Computed values

Calculations on hexagonal Sc2RhAl3 [#194] with DFT (r2SCAN) yield a d(log moment)/d(log volume) of 1.51 and a B of 118 GPa.